First-principles data

KIrCl4 (C2/c) by HSE06 => calculated direct gap E_g^dir 3.65 eV, calculated E_g (with SOC) 3.46 eV, calculated smallest direct gap including spin–orbit coupling (SOC) 3.50 eV
CeU3O8 (Cmmm) by HSE06 => calculated direct gap E_g^dir 1.13 eV
FrUSe3 (Pm-3m) by HSE06 => calculated direct gap E_g^dir 1.07 eV
Tl2Mn(H2P2O7)2·2H2O (P-1) by HSE06 => calculated direct gap E_g^dir 5.08 eV, calculated E_g (with SOC) 4.70 eV
InAlF6 (C2/m) by HSE06 => calculated direct gap E_g^dir 7.41 eV, calculated E_g (with SOC) 7.32 eV
Na2AuNpO6 (C2/m) by HSE06 => calculated direct gap E_g^dir 2.21 eV, calculated E_g (with SOC) 2.08 eV, calculated smallest direct gap including spin–orbit coupling (SOC) 2.12 eV
AgHg2InSe4 (Cm) by HSE06 => calculated direct gap E_g^dir 0.23 eV, calculated E_g (with SOC) 0.20 eV, calculated smallest direct gap including spin–orbit coupling (SOC) 0.20 eV
CuAsSe (Pbcn) by HSE06 => calculated direct gap E_g^dir 0.63 eV